DFT results

Within r²SCAN with HSE06 band edges, a native O interstitial in zircon-type CeSiO4 is found to have a (0/2-) charge transition level below the CBM of 0.30 eV.

Antisite Ba on the Ca sublattice in Ca2Ba3Si2N6 in C2/c, #15 was studied in r²SCAN with HSE06 band edges, where its (0/-) charge transition level below the CBM equals 0.04 eV.

Cl on O's site in Ba2WO3F4 in Cc (site 4a at 0.06 0.41 0.18) was studied in r²SCAN with HSE06 band edges, where its (0/-) charge transition level below the CBM equals 0.27 eV.

Within r²SCAN with HSE06 band edges, antisite Ti on the Pb sublattice in pre-perovskite TiPbO3 (remark: further charges may be stable) is found to have a (2+/+) charge transition level below the CBM of 0.58 eV.

Within r²SCAN with HSE06 band edges, Ni incorporated on the Sb sublattice in LaSb3O9 in Cmcm, #63 (8f site at (0, 0.38, 0.59)) (remark: further charges may be stable) is found to have a (2-/3-) charge transition level below the CBM of 0.16 eV.

Interstitial Y in Y6WO12 in R-3 was studied in DD-RSH-CAM (remark: further charges may be stable), where its (2+/+) charge transition level below the CBM equals 1.68 eV.

Within r²SCAN with HSE06 band edges, F incorporated on the O sublattice in M-fergusonite NbLuO4 (8f site at (0.17, 0.29, 0.66)) (remark: further charges may be stable) is found to have a donor ionization energy (+/0) of 1.04 eV.

Nb incorporated on the Zr sublattice in tetragonal ZrO2 was studied in r²SCAN with HSE06 band edges, where its donor ionization energy (+/0) equals 1.47 eV and its (0/-) charge transition level below the CBM equals 1.04 eV.

Within r²SCAN with HSE06 band edges, Mo incorporated on the Nb sublattice in Nb3KO8 in Cmcm, #63 (8f site at (0, 0.37, 0.06)) is found to have a (0/-) charge transition level below the CBM of 0.07 eV.

Within r²SCAN with HSE06 band edges, Zr incorporated on the La sublattice in W2LaRbO8 in C2/m, #12 (remark: further charges may be stable) is found to have a donor ionization energy (+/0) of 0.76 eV and a (0/-) charge transition level below the CBM of 0.60 eV.

O vacancy in Ba2Nb2O7 in Cmc21 (site 4a at 0 0.3 0.21) was studied in r²SCAN with HSE06 band edges (remark: further charges may be stable), where its (2+/+) charge transition level below the CBM equals 0.58 eV.

An O monovacancy in Cd5OS4 in I-4m2, #119 was studied in r²SCAN with HSE06 band edges (remark: further charges may be stable), where its (2+/0) charge transition level below the CBM equals 0.26 eV.

Within r²SCAN with HSE06 band edges, Gd incorporated on the Sr sublattice in strontium vanadate fluorapatite (V3Sr5O12F) (Wyckoff position 6h (0.01, 0.25, 0.25)) (remark: further charges may be stable; 4f levels left out) is found to have a donor ionization energy (+/0) of 0.98 eV.

Within r²SCAN with HSE06 band edges, Cu in an interstitial position in beta-TeO3 (remark: further charges may be stable) is found to have a (2+/+) charge transition level below the CBM of 0.43 eV.

Within r²SCAN with HSE06 band edges, a native O interstitial in In2TeO6 in P321, #150 is found to have a (0/2-) charge transition level below the CBM of 0.09 eV.

Gd incorporated on the Li sublattice in Nb2Li8O9 in P-1, #2 (Wyckoff 2i, at 0.29 0.63 0.05 in direct coordinates) was studied in r²SCAN with HSE06 band edges (remark: further charges may be stable; 4f levels left out), where its (2+/+) charge transition level below the CBM equals 0.79 eV and its donor ionization energy (+/0) equals 0.51 eV.

Within HSE06, Zr incorporated on the Tb sublattice in M-TaTbO4 (remark: 4f levels left out) is found to have a (0/-) charge transition level below the CBM of 0.44 eV.

Within r²SCAN with HSE06 band edges, antisite Ta on the Na sublattice in TaBa3NaO6 in R-3c, #167 (remark: further charges may be stable) is found to have a donor ionization energy (+/0) of 0.59 eV.

Fe on Mg's site in MgZn2N2 in P-3m1 was studied in r²SCAN with HSE06 band edges (remark: further charges may be stable), where its donor ionization energy (+/0) equals 0.20 eV.

Within r²SCAN with HSE06 band edges, S incorporated on the N sublattice in Ge3N4 in P31c, #159 (6c site (0.0, 0.68, 0.04)) is found to have a (+/-) charge transition level below the CBM of 0.56 eV.

Ge incorporated on the Ti site in TiO2 glass (⟨…⟩ over sites) was studied in HSE06 (remark: this method failed its lab check; a learned potential made the glass; the carrier often lies away from the defect), where its (-/2-) charge transition level below the CBM equals 0.49 eV.

Within r²SCAN with HSE06 band edges, interstitial Si in diamond cubic Si in Fd-3m is found to have a (0/-) charge transition level below the CBM of 0.11 eV.

Within r²SCAN with HSE06 band edges, a native Bi interstitial in Aurivillius-phase W2Bi2O9 in Pbcn, #60 is found to have a (3+/+) charge transition level below the CBM of 1.04 eV.

Within r²SCAN with HSE06 band edges, H in an interstitial position in HfBaN2 in P4/nmm, #129 is found to have a (+/-) charge transition level below the CBM of 0.39 eV.

Within DD-RSH-CAM, S incorporated on the N sublattice in Ti3O3N2 in Cm, #8 (2a (0.82, 0, 0.06)) (remark: further charges may be stable) is found to have a donor ionization energy (+/0) of 0.14 eV.

Within r²SCAN with HSE06 band edges, La incorporated on the Ba sublattice in Sc4Ba3O9 in R-3m, #166 (6c site (0, 0, 0.42)) is found to have a (0/-) charge transition level below the CBM of 0.19 eV.

Ni incorporated on the Bi sublattice in Bi2SrO4 in C2/m, #12 (Wyckoff 4i, at 0.42 0 0.73 in direct coordinates) was studied in r²SCAN+rVV10 with HSE06 band edges (remark: further charges may be stable), where its (-/2-) charge transition level below the CBM equals 0.17 eV.

Ti incorporated on the Al sublattice in AlTlSiO4 in Pnma, #62 was studied in DD-RSH-CAM (remark: further charges may be stable), where its donor ionization energy (+/0) equals 1.45 eV.

Within r²SCAN with HSE06 band edges, a native Zn interstitial in Zn2MgO3 in Imm2, #44 (remark: further charges may be stable) is found to have a (2+/+) charge transition level below the CBM of 0.09 eV.

Antisite Cu on the Si sublattice in stannite-type HgCu2SiTe4 was studied in HSE06 (remark: further charges may be stable), where its (-/2-) charge transition level below the CBM equals 0.42 eV.

Within r²SCAN with HSE06 band edges, Nb on Ga's site in β-Ga2O3 in C2/m (site 4i at 0.34 0 0.19) (remark: further charges may be stable) is found to have a (2+/+) charge transition level below the CBM of 1.06 eV.

Tb incorporated on the Sr sublattice in NASICON-type SrZr4P6O24 was studied in HSE06 (remark: 4f levels left out), where its (0/-) charge transition level below the CBM equals 0.60 eV.